Calculated properties

- amorphous In-Ga-Zn oxide (In:Ga:Zn = 5:1:6), In atom (with a share of the trapped electrons; neighbours O at 2.10, 2.29 and 2.31 Å; nearest metal In at 3.26 Å; 1.68 Å from the defect) at an O vacancy holding one H (charge -1; as H on metal; the missing O was bonded to 1 In, 1 Ga and 1 Zn; nearest metals In at 1.7 Å, In at 2.0 Å, In at 2.3 Å, Zn at 2.3 Å and Zn at 3.7 Å): HSE06 on r2SCAN geometries (remark: such values missed their lab check, which had only other elements; a learned potential made the glass; the structure isn't a minimum in HSE06; metals trap two of the electrons, and in HSE06 such forms are almost never as stable as charge +1) quadrupole coupling C_Q of ¹¹⁵In -275 MHz, field-gradient asymmetry η 0.75
- a-InGaZnO (In:Ga:Zn = 2:1:2), In atom (bonded to 6 O; 3.85 Å from the defect) at an O vacancy holding one H (charge -1; as H on metal; the missing O was bonded to 2 Ga and 1 Zn; nearest metals Zn at 1.7 Å, Ga at 1.8 Å, Ga at 2.6 Å, Zn at 2.9 Å and In at 3.2 Å): DFT-r2SCAN (remark: such values missed their lab check, which had only other elements; a learned potential made the glass; it may ionize in a larger cell; metals trap two of the electrons, and in HSE06 such forms are almost never as stable as charge +1; includes a lasting rearrangement of the glass) quadrupole coupling C_Q of ¹¹⁵In -141 MHz, field-gradient asymmetry η 0.25
- amorphous In2O3, In atom (bonded to 6 O; 3.82 Å from the defect) at interstitial H (charge -1; as a hydroxyl; nearest metals In at 2.4 Å, In at 2.5 Å, In at 2.6 Å, In at 2.8 Å and In at 3.1 Å): DFT-r2SCAN (remark: such values missed their lab check, which had only other elements; a learned potential made the glass; the structure isn't a minimum in HSE06; metals trap two of the electrons, and in HSE06 such forms are almost never as stable as charge +1; includes a lasting rearrangement of the glass) quadrupole coupling C_Q of ¹¹⁵In 174 MHz, field-gradient asymmetry η 0.72
- amorphous In-Ga-Zn oxide (In:Ga:Zn = 10:1:1), In atom (bonded to 6 O at 2.13 to 2.26 Å), defect-free, quenched sample 1: HSE06 on r2SCAN geometries (remark: such values missed their lab check, which had only other elements; a learned potential made the glass) quadrupole coupling C_Q of ¹¹⁵In 146 MHz
- a-InGaZnO (In:Ga:Zn = 1:2:1), In atom (bonded to 6 O at 2.08 to 2.44 Å), defect-free, quenched sample 2: LAK on r2SCAN geometries (remark: such values missed their lab check, which had only other elements; a learned potential made the glass) quadrupole coupling C_Q of ¹¹⁵In 173 MHz
- a-InGaZnO (In:Ga:Zn = 5:1:3), In atom (bonded to 5 O; 3.97 Å from the defect) at an O vacancy (charge +2; the missing O was bonded to 1 Ga and 2 Zn; nearest metals Zn at 2.4 Å, Ga at 2.5 Å, Zn at 2.7 Å, Zn at 3.0 Å and Zn at 3.4 Å): HSE06 on r2SCAN geometries (remark: such values missed their lab check, which had only other elements; a learned potential made the glass; includes a lasting rearrangement of the glass) quadrupole coupling C_Q of ¹¹⁵In 175 MHz
- amorphous In-Ga oxide (In:Ga = 1:2), In atom (bonded to 6 O; 3.93 Å from the defect) at an O vacancy (charge 0; the missing O was bonded to 1 In and 2 Ga; nearest metals Ga at 1.6 Å, Ga at 1.7 Å, In at 2.2 Å, In at 3.3 Å and Ga at 3.5 Å): DFT-r2SCAN (remark: such values missed their lab check, which had only other elements; a learned potential made the glass) quadrupole coupling C_Q of ¹¹⁵In -181 MHz, field-gradient asymmetry η 0.86
- amorphous ternary oxide containing indium and zinc in a mole ratio of 1 to 1, In atom (neighbours O at 2.00, 2.13, 2.25 and 2.32 Å; H at 1.80 and 2.36 Å; nearest metal Zn at 2.96 Å; 1.8 Å from the defect) at an O vacancy holding two H (charge 0; as two H on metals; the missing O was bonded to 4 In; nearest metals In at 2.1 Å, In at 2.2 Å, In at 2.2 Å, In at 2.3 Å and Zn at 3.5 Å): LAK on r2SCAN geometries (remark: such values missed their lab check, which had only other elements; a learned potential made the glass) quadrupole coupling C_Q of ¹¹⁵In -393 MHz, field-gradient asymmetry η 0.37
- low-density a-InGaZnO$_{4}$ model with ρ = 4.75 g·cm⁻³, In atom (neighbours O at 2.05, 2.12, 2.14 and 2.26 Å; H at 1.85 Å; nearest metal Zn at 3.09 Å; 1.85 Å from the defect) at an O vacancy holding one H (charge -1; as H on metal; the missing O was bonded to 2 In and 1 Ga; nearest metals Ga at 1.9 Å, In at 2.0 Å, In at 2.2 Å, Zn at 3.3 Å and Zn at 3.4 Å): HSE06 on r2SCAN geometries (remark: such values missed their lab check, which had only other elements; a learned potential made the glass; the structure isn't a minimum in HSE06; metals trap two of the electrons, and in HSE06 such forms are almost never as stable as charge +1) quadrupole coupling C_Q of ¹¹⁵In 141 MHz, field-gradient asymmetry η 0.37
- amorphous In-Ga-Zn oxide (In:Ga:Zn = 4:2:3), In atom (bonded to 5 O; 3.59 Å from the defect) at an O vacancy holding one H (charge +1; as H on metal; the missing O was bonded to 2 In and 1 Zn; nearest metals In at 2.0 Å, Zn at 2.1 Å, In at 2.1 Å, Ga at 3.5 Å and In at 3.5 Å): LAK on r2SCAN geometries (remark: such values missed their lab check, which had only other elements; a learned potential made the glass) quadrupole coupling C_Q of ¹¹⁵In -159 MHz
- amorphous ternary oxide containing indium and zinc in a mole ratio of 5 to 1, In atom (bonded to 6 O at 2.09 to 2.37 Å), defect-free, quenched sample 2: r2SCAN with semicore states (remark: such values missed their lab check, which had only other elements; a learned potential made the glass) quadrupole coupling C_Q of ¹¹⁵In -237 MHz
- a-InGaZnO (In:Ga:Zn = 3:1:1), In atom (bonded to 6 O at 2.16 to 2.35 Å), defect-free, quenched sample 2: DFT-r2SCAN (remark: such values missed their lab check, which had only other elements; a learned potential made the glass; the sign means little, as η is near 1) quadrupole coupling C_Q of ¹¹⁵In -175 MHz, field-gradient asymmetry η 0.95
- amorphous ternary oxide containing indium and zinc in a mole ratio of 1 to 2, In atom (bonded to 5 O; to 6 O without the defect; 2.19 Å from the defect) at an O vacancy (charge 0; the missing O was bonded to 2 In and 3 Zn; nearest metals Zn at 2.0 Å, In at 2.0 Å, Zn at 2.1 Å, In at 2.2 Å and Zn at 2.5 Å): DFT-r2SCAN (remark: such values missed their lab check, which had only other elements; a learned potential made the glass; it may ionize in a larger cell; the sign means little, as η is near 1) quadrupole coupling C_Q of ¹¹⁵In 221 MHz, field-gradient asymmetry η 0.94
- a-InGaZnO (In:Ga:Zn = 2:2:1), In atom (bonded to 5 O at 2.09 to 2.22 Å), defect-free, quenched sample 1: LAK on r2SCAN geometries (remark: such values missed their lab check, which had only other elements; a learned potential made the glass) quadrupole coupling C_Q of ¹¹⁵In -159 MHz
- amorphous ternary oxide containing indium and gallium in a mole ratio of 1 to 1, In atom (bonded to 5 O at 2.08 to 2.26 Å), defect-free, quenched sample 2: DFT-r2SCAN (remark: such values missed their lab check, which had only other elements; a learned potential made the glass) quadrupole coupling C_Q of ¹¹⁵In 185 MHz, field-gradient asymmetry η 0.56
- a-InGaZnO (In:Ga:Zn = 3:1:2), In atom (bonded to 5 O; 2.77 Å from the defect) at interstitial H (charge +1; as a hydroxyl; nearest metals Zn at 2.5 Å, In at 2.5 Å, Zn at 2.7 Å, In at 2.8 Å and Ga at 3.5 Å): HSE06 on r2SCAN geometries (remark: such values missed their lab check, which had only other elements; a learned potential made the glass; includes a lasting rearrangement of the glass) quadrupole coupling C_Q of ¹¹⁵In -414 MHz